compound	space group	case	method	remark	result
LaTi2Zn	P4/mmm	-	optB88-vdW	doubtful	electronic density of states near the Fermi level (within about 0.2 eV) 0.914 states/eV per atom
Ta4Au	I4/m	-	LDA	-	electronic density of states near the Fermi level (within about 0.2 eV) 0.815 states/eV per atom
beta-molybdenum digermanide	I4/mmm	-	GGA-PBEsol	-	electronic density of states near the Fermi level (within about 0.2 eV) 0.234 states/eV per atom; mean Fermi velocity ⟨vF⟩ 3.989 10⁵ m/s
MgTiCuZn	F-43m	+1% biaxial strain in the (110) plane	OFR2	-	electronic density of states near the Fermi level (within about 0.2 eV) 0.527 states/eV per atom; mean Fermi velocity ⟨vF⟩ 4.166 10⁵ m/s